First-principles data

With r2SCAN, we obtain for A-site-ordered perovskite AgCu₃V₄O₁₂ a computed energy band gap of 0.00 eV. Calculations on orthorhombic Li₁₀Zn₂O₇ (No. 38) with r2SCAN yield a computed energy band gap of 1.61 eV. Calculations on monoclinic LaZrPN₄ (No. 11) with HSE06 yield a computed energy band gap of 2.25 eV. With HSE06, we obtain for KSbF4 (P4/nmm) a computed energy band gap of 1.25 eV. Calculations on cubic LuPd₂Sn (No. 225) with PBE yield a computed energy band gap of 0.00 eV. In experiments on it, the band gap is 0 eV (BiF3 type, a metal, no gap). With HSE06, we obtain for monoclinic BaReO₃N (No. 14) a computed energy band gap of 5.02 eV. Calculations on rhombohedral Mg₃TeO₆ (No. 146) with r2SCAN yield a computed energy band gap of 3.94 eV. Calculations on tetragonal BaMgCl₄ (No. 88) with HSE06 yield a computed energy band gap of 6.77 eV. Calculations on rock-salt KBr with r2SCAN0 yield a computed energy band gap of 6.65 eV. When it is measured, the band gap is 7.4 eV (rock salt, mostly low-temperature values). With r2SCAN, we obtain for tetragonal La₂Zr₂As₂O₃ (No. 139) a computed energy band gap of 0.00 eV. With r2SCAN, we obtain for La6OsGa2 (Immm) a computed energy band gap of 0.00 eV. Calculations on stannite CuZn₂GaSe₄ with HSE06 yield a computed energy band gap of 1.86 eV. With r2SCAN, we obtain for orthorhombic LuB₂O₄F (No. 38) a computed energy band gap of 5.29 eV. Calculations on Zr4CuP5 (P-3m1) with r2SCAN yield a computed energy band gap of 0.00 eV. Calculations on rhombohedral La₂ThO₅ (No. 166) with HSE06 yield a computed energy band gap of 5.58 eV. Calculations on Cs2NaBF6 (Fm-3m) with HSE06 yield a computed energy band gap of 8.32 eV.